Simulation summary

strontium actinium manganese oxide (Sr3AcMn2O8) (Amm2, #38) / r2SCAN+U / n(O 2p) per atom summed over filled states 5.1 / mean energy of the filled oxygen 2p states measured from the Fermi level -3.44 eV
IrCuSn4 (I41/amd) / r²SCAN / n(Sn 5p) per atom summed over filled states 2.6 / mean energy of the filled tin 5p states measured from the Fermi level -3.93 eV